Computed values

Formula; Symmetry; Case; Theory; Remark; Result
α-quartz silicon dioxide; -; pair made of C substituting for O and Ga substituting for Si, charge -1, spin 1, about C1 symmetry, nucleus: O with 2 Si at 1.60 to 1.63 Å, 2.79 Å from the atom with the most spin; DD-PBE0 on HSE06 geometries; -; "¹⁷O A_iso -6.68 MHz; axial component of the ¹⁷O hyperfine tensor, (A∥ − A_iso)/2 -1.68 MHz; ¹⁷O quadrupolar coupling constant CQ -4.96 MHz; N↑ − N↓ in the atom's Voronoi cell 0.024 electrons"
a-InGaZnO4 cooled at a rate of 3 × 10¹² K/s; -; "Ga atom (neighbours O at 1.82, 1.87 and 1.90 Å; nearest metal Zn at 3.06 Å; 1.62 Å from the defect) with the most spin in its sphere at an O vacancy (charge +1; the missing O was bonded to 1 In, 1 Ga and 2 Zn; nearest metals Ga at 1.6 Å, In at 2.1 Å, Zn at 2.5 Å, Zn at 2.5 Å and Zn at 3.7 Å)"; LAK on r²SCAN geometries; "not checked against measurements; a learned potential made the glass; the isotropic part lacks core polarization; this form is never the stable one in HSE06"; "Ga-69 isotropic HFCC 2399 MHz; ⁶⁹Ga hyperfine tensor eigenvalue closest to zero 2321 MHz; gallium-69 principal hyperfine parameter A of intermediate magnitude 2325 MHz; principal value of A(⁶⁹Ga) with the largest magnitude 2552 MHz"
(Y_Zr, V_O) defect pair at the 180° domain wall parallel to (010) in the polar orthorhombic Pca2₁ phase of ZrO2; -; tetragonal order retained and polar layers in registry across the DW, defect charge +1, sites (0, 0, 0) and (-0.25, -0.25, -0.25) of the nonpolar reference cell, O site coordination 3, 1 pair/54 Å² of DW, DW propagation by intra-tetrahedral O displacement; r²SCAN on r²SCAN+rVV10 geometries; "not checked against measurements; the defect's form is only metastable; the wall slides freely from some places; only estimated from the clean wall's barrier; uncorrected for its images' field, which can attract the wall"; "overall energy barrier for the domain wall to pass the defect, easier direction 1.168 eV; overall activation energy for the domain wall to cross the defect, harder direction 1.196 eV"
free-standing (101) slab of polar orthorhombic (Pca21) Hf0.5Zr0.5O2 with 8 cation layers; -; c-axis polarization, alternating hafnium and zirconium planes, uptake of 1 NH2⁻ per 37 Å² on the positive face and as many H⁺ on the negative face; r²SCAN+rVV10; not checked against measurements; "effective coordination number (ECoN) of cation layer 7 from the positive polar face 6.5; effective coordination number (ECoN) of cation layer 8 from the positive polar face 5.0"
a free-standing (110) film of 5 cation layers cut from tetragonal (P42/nmc) ZrO2; -; indexed on a 3.6 × 3.6 × 5.2 Å cell, bare, held to its symmetry; r²SCAN+rVV10; "not checked against measurements; keeps its phase only while its symmetry is held"; "effective coordination number in cation layer 1 from the surface, averaged over both faces 5.0; effective coordination number in cation layer 2 from the surface, averaged over both faces 6.3; effective coordination number in cation layer 3 from the surface, averaged over both faces 6.3"
monoclinic hafnia; P21/c; pair made of Sc substituting for Hf and a H interstitial, total magnetic moment 1 μB for q = +1 and 0 μB for q = 0; DD-r²SCAN; such values missed their lab check; photon energy of vertical emission on electron capture at charge +1, if radiative 4.37 eV
silicon-I; -; pair made of Al at a substitutional site and a Ni interstitial, charge 0, spin 1/2, about Cs symmetry, nucleus: Si with 1 Ni at 2.32 Å and 4 Si at 2.35 to 2.45 Å, 2.32 Å from the atom with the most spin; PBEsol on HSE06 geometries; the isotropic part lacks core polarization; "Si-29 contact hyperfine constant -5.93 MHz; ²⁹Si anisotropic hyperfine parameter b (with A∥ = a + 2b) -7.15 MHz"
neutral B atom interacting with a neutral Se atom in vacuum; -; lowest-energy state found, with respect to the isolated atoms; scalar-relativistic r²SCAN; not checked against measurements; "interaction energy at a separation of 0.35 Å 1016.3 eV; interaction energy at a separation of 0.4 Å 726.1 eV; interaction energy at a separation of 0.45 Å 521.7 eV; interaction energy at a separation of 0.5 Å 380.8 eV; interaction energy at a separation of 0.6 Å 214.7 eV; interaction energy at a separation of 0.7 Å 129.6 eV"
hcp-Ru STGB (11-23)[1-100] with Cu solute; -; solute swapped for a Ru atom 0.6 Å from the plane of the boundary, one per 0.83 nm² of boundary area; DFT-r2SCAN; this method missed its lab check; ΔE_seg (bulk Ru substitutional reference, negative = exothermic segregation) -0.59 eV
gaseous Mo(CNMe); -; name: (methyl isocyanide)molybdenum; ωB97M-V//ωB97X-D3(BJ); "not checked against measurements; a ground state's spin is unsure; spin-contaminated"; "VEA 0.78 eV; adiabatic electron affinity Eea 0.83 eV"
gas-phase dissociation ZrCp(NH2)3⁺ → ZrCp(NH2)2⁺ + NH2; -; -; ωB97M-V//ωB97X-D3(BJ); not checked against measurements; dissociation energy D_0 1.80 eV
gaseous Ge(NCO)4; -; name: tetrakis(isocyanato)germane; binary-encounter-Bethe (BEB) theory on Hartree-Fock orbitals with an ωB97M-V threshold; not checked against measurements; "electron collisional ionisation rate coefficient in a Maxwellian plasma with kT_e = 2 eV 1.2e-16 m³/s; electron collisional ionisation rate coefficient in a Maxwellian plasma with kT_e = 3 eV 1.4e-15 m³/s; electron collisional ionisation rate coefficient in a Maxwellian plasma with kT_e = 5 eV 1.2e-14 m³/s; electron collisional ionisation rate coefficient in a Maxwellian plasma with kT_e = 10 eV 8.5e-14 m³/s"
nickel monoaluminide; Pm-3m; suspended (110)-oriented film, 0.61 nm in thickness,, thickness: 3 atomic layers, adsorbate: O (ordered, top side only), coverage: 8.6 atoms/nm²; PBEsol on rescaled r²SCAN geometries; this method missed its lab check on elements' work functions; work function Φ averaged over both faces 5.25 eV
first intermediate in the aqueous cleavage of the Si-N bond of Si(OSiH3)3-NHSiH3 (a cluster model of silicon oxynitride) by HF; -; "3 further explicit waters, etchant at 1 mol/L, associative path; at this point: adduct"; ωB97M-V/SMD//B3LYP-D4; -; "Wiberg bond order between the central Si and the leaving N 0.73; net atomic charge of the silicon centre from intrinsic atomic orbitals 1.84 e; partial charge on the leaving nitrogen from intrinsic atomic orbital analysis -1.16 e; bond order (Wiberg) of the new Si–F linkage 0.43"
gaseous GaMe2(OH2)⁺; -; singlet, cation of: aquadimethylgallium; ωB97X-D3(BJ); -; "r(Ga-C) (center to ligand) 1.920 Å; distance between the gallium and oxygen atoms 2.066 Å; bond angle ∠(C–Ga–C) 157 °; C–Ga–O interatomic angle 101 °"
4H-SiC; P63mc; Fe on Si's site, 4H polytype, charge 0, spin 2, on the hexagonal site of Si, about Cs symmetry, nucleus: Si with 4 C at 1.88 to 1.90 Å, 3.07 Å from the atom with the most spin, mean of 2 alike; DFT-HSE06; the isotropic part lacks core polarization; "Si-29 contact hyperfine constant -8.22 MHz; ²⁹Si anisotropic hyperfine parameter b (with A∥ = a + 2b) -0.36 MHz"
free-standing monolayer phosphorene; -; -; r²SCAN+rVV10; such values missed their lab check; E_VBM vs. vacuum -5.20 eV
elementary step CH3CHNCH3* → CH3CNCH3* + H* at the Al/Ir-terminated (110) surface of IrAl; -; -; RPBE//rev-vdW-DF2; not checked against measurements; ΔE of reaction with adsorbates at infinite separation -0.63 eV
SiMe2(NMe2)2 adsorbed on bare cubic TaN(100), distorted; -; 0.65 intact molecules per nm²; r²SCAN+rVV10; "partly dissociated, with a bond stretched by over 18%; the thin slab distorts; the surface is metastable, as it has a lower form"; "net atoms-in-molecules (Bader) charge on the adsorbate 0.08 e; work function change upon adsorption -0.59 eV"
wurtzite-structure GaN containing 6.25 at.% zinc and 2.08 at.% molybdenum relative to total cations; -; stress-free, Ga44Zn3MoN48 SQS supercell, one configuration, monodomain; DFT-r2SCAN; not checked against measurements; "elastic constant C11 345 GPa; elastic constant C12 131 GPa; elastic constant C13 94 GPa; elastic constant C33 369 GPa; elastic constant C44 91 GPa"
reaction Si2H6* + Cl* → SiH3SiH2* + HCl* on Sc/Si-terminated ScSi(010) (axes c < a < b); -; -; rev-vdW-DF2; a reactant or product has no intact minimum; "silicon-hydrogen distance in the activated complex (bond being broken) 2.68 Å; H···Cl distance in the TS geometry (bond making) 1.34 Å; magnitude of the imaginary vibrational wavenumber at the saddle point, slab kept rigid 109 1/cm; net QTAIM charge on the adsorbate in the transition state -1.62 e; ZPE correction to Ea,fwd -0.08 eV"
bare W(110); -; "reaction Ta(NtBu)(NMe2)3 → Ta(NtBu)(NMe2)2* + NMe2* (Ta(NtBu)(NMe2)3 = (tert-butylimido)tris(dimethylamido)tantalum) at a full inhibitor layer of butanethiol (bound by BuSH → C4H9* + S* + ½ H2; 2.7 per nm²), less one molecule per cell,, 1.48 nm² cell, gas at 10 Pa"; transition-state theory on rev-vdW-DF2//r²SCAN+rVV10; "not checked against measurements; a higher saddle may lie on the way; the inhibitors move aside, over an unknown barrier; the product can fall back, so it assumes a further step that takes 1 s; with estimated vibrations"; "log10 of the net turnover frequency in s⁻¹ at 150 °C, neglecting competing reactions -7.9; log10 of the net turnover frequency in s⁻¹ at 250 °C, neglecting competing reactions -10.0; log10 of the net turnover frequency in s⁻¹ at 350 °C, neglecting competing reactions -11.5"
amorphous Al2O3 surface with an F coverage of 7.2 nm⁻²; -; reaction Al* + 3 F* + 2 HCl(g) → Al vacancy + AlFCl2(g) + 2 HF(g) at a top Al atom (originally bonded to 2 O and 2 F), 1.11 nm^2 surface supercell; r²SCAN+rVV10; "this method missed its lab check on which materials etch; one patch of a glass that a learned potential made; the surface is metastable, as it has a lower form"; overall reaction energy per removed atom 3.76 eV
a-Si3N4 slab terminated by NH2 (4.3 nm⁻²) and NH (4.3 nm⁻²); -; reaction NH2* + HexSH → C6H13S* + NH3 (HexSH = hexanethiol), simulation cell cross-section 1.16 nm²; r²SCAN+rVV10; "one patch of a glass that a learned potential made; the slab has a lower form"; "dTS(H–N) of the bond formed in the reaction 1.02 Å; dTS(Si–S) of the bond formed in the reaction 2.83 Å; S–H separation at the saddle point for the bond that breaks 2.35 Å; Si–N separation at the saddle point for the bond that breaks 1.86 Å; lower bound on the imaginary frequency of the transition state 125 1/cm; ZPE(TS) − ZPE(separated reactants) 0.11 eV"
clean Mo(110); -; O atom (bonded to H and C, and to 2 Mo of the surface) of intact adsorbed hexafluoroacetylacetone (enol), coverage = 0.89/nm2; r²SCAN on r²SCAN+rVV10 geometries; -; "Bader effective charge of oxygen in the ground state -1.19 e; atoms-in-molecules (AIM) charge on O with the core vacancy present and its charge counted -0.83 e; number of electrons gained by the adsorbate on core-hole formation from Bader analysis, which overestimates the charge transfer 0.64"
aqueous reaction of water with the GaAs model cluster Ga(OH)2(H2O)-AsH2 that breaks the Ga–As bond; -; pure-water hydrolysis, 3 explicit water molecules added; r²SCAN-D4/SMD//B3LYP-D4; "this method missed its lab check; includes the metal's uptake of water; the metal may hold too few waters"; "ΔGRC relative to isolated reactants (T = 25 °C) -11.3 kJ mol⁻¹; relative Gibbs free energy of transition state 1 (H transfer, 25 °C, separated reactants = 0) 51.8 kJ mol⁻¹; free-energy change at 25 °C from the separated reactants to the intermediate with the bond unbroken and no new group besides water on the metal 25.0 kJ mol⁻¹; Gibbs free energy of the product complex relative to the separated reactants at 25 °C -6.5 kJ mol⁻¹"
clean Ge(001)-2×1; -; reaction SbH3(g) → SbH2* + H* (dissociative adsorption) at neighbouring atoms of two dimers in one row (bare Ge and bare Ge), 2.56 nm² cell; transition-state theory on RPBE//r²SCAN+rVV10; "r2SCAN+rVV10 missed its lab check on barriers; a barrierless path may exist"; "common logarithm of the barrier-crossing frequency per free site, in s⁻¹, from the gas at 1 Torr and 300 °C 0.0; common logarithm of the barrier-crossing frequency per free site, in s⁻¹, from the gas at 1 Torr and 400 °C 0.3; common logarithm of the barrier-crossing frequency per free site, in s⁻¹, from the gas at 1 Torr and 500 °C 0.6"
ML NbOBr2 (structure type: NbOI2); -; biaxially strained by -2%, initialized in a polar state and then relaxed; r²SCAN+rVV10; "not checked against measurements; it has no polar well"; "valence band maximum relative to the vacuum above (at 0.58 of the way from X to S) -6.057 eV; conduction band minimum at Y relative to the top vacuum level -4.937 eV"
gaseous GeCl(NMe2); -; name: chloro(dimethylamido)germanium; ωB97M-V//ωB97X-D3(BJ); -; "Ge 4p character of the excess-electron orbital in the relaxed anion 91 %; Cl 3p character of the excess-electron orbital in the relaxed anion 6 %; r_rms (added-electron orbital, anion at its optimized geometry) 2.0 Å"
hydrogenated amorphous silicon nitride (a-SiN:H, 20 at.% H, Si44N62H26 supercell); -; reaction Si-N + NH3 → Si-NH2 + H-N of one molecule with one Si-N bond, adsorbate-free starting structure, one typical 1.71 Å bond, first shell of the target Si: 4 N, of the leaving N: 3 Si at 111° and 131° to the bond; r²SCAN+rVV10; the glass is a bond-switching model; "net Bader charge of the silicon atom under attack 3.09 e; net Bader charge on the departing N -2.32 e"
unimolecular decomposition of NbO2F(g) to NbOF(g) and O(g); -; -; PBE0-D3(BJ)//ωB97X-D3(BJ); not checked against measurements; bond dissociation energy at 0 K 6.58 eV
normal Si-O bond near the interface of a-ZrO2 on a-SiO2; -; 1.4 Å into the amorphous SiO2 from interface 1, total charge 0, reaction: Si-O + H2 → Si-H + H-O; DFT-HSE06; "one path at one site in one model; the products have a lower arrangement; not checked against measurements"; "activation energy of the reverse reaction 1.09 eV; reaction energy ΔEr (EFS − EIS) 2.90 eV"